ordered Ge0.375Si0.625 in R3m, Bi_Ge (site 2 of 3), on 1 of 12 sublattice sites | RPBE (remark: doubtful: it includes the strain energy of another functional's geometry) | substitution energy 1.57 eV
ordered Sc0.75Al0.25N in R-3m, Pb_Sc (site 1 of 2), on 1 of 12 sublattice sites | r2SCAN+SOC (remark: doubtful: it includes the strain energy of another functional's geometry) | substitution energy 8.24 eV
TiPdSi2 in Pmn2_1, Al_Si (next to 4 Pd, 4 Si and 3 Ti), on 1 of 16 sublattice sites | PBE (remark: doubtful: it includes the strain energy of another functional's geometry) | substitution energy -0.68 eV
Na2CdPb in F-43m, Sn_Cd, on 1 of 8 sublattice sites | r2SCAN | substitution energy 0.54 eV
LaZnPO in P4/nmm, Al_Zn, -2.4% biaxial strain in the (001) plane (indexed on the ordered cell), 1 in 8 | SevenNet-l3i5 (machine-learned potential) | substitution energy -0.06 eV
MgCdZn6O8 in Cm, P_O (site 2 of 6), on 1 of 16 sublattice sites | PBE+D3(BJ) (remark: doubtful: it includes the strain energy of another functional's geometry) | substitution energy 4.37 eV
TiMo3Al3 in R3, Zr substituting for Ti, 1 in 5 | PBE (remark: doubtful: it includes the strain energy of another functional's geometry) | substitution energy 0.52 eV
ordered W0.5Mo0.5Te2 in P-6m2, Ta_Mo, on 1 of 4 sublattice sites | SevenNet-l3i5 (machine-learned potential) (remark: doubtful: it includes the strain energy of another functional's geometry) | substitution energy 0.15 eV
Cu2Al3 in P-3m1, Hg_Al (11-fold site), +1.6% biaxial strain in the (0001) plane, 1/27 doping | optB86b-vdW (remark: doubtful: it includes the strain energy of another functional's geometry) | substitution energy 0.36 eV
bcc W, Cu_W, on 1 of 32 sublattice sites | r2SCAN (remark: doubtful) | substitution energy 1.60 eV
Cu2Sb in P4/nmm, Ga_Sb, on 1 of 8 sublattice sites | AM05 (remark: doubtful: it includes the strain energy of another functional's geometry) | substitution energy 0.12 eV
HfSSe in P2_1/m, Cl_S, on 1 of 8 sublattice sites | PET-MAD-S 1.6+D3(BJ) (machine-learned potential) | substitution energy -0.48 eV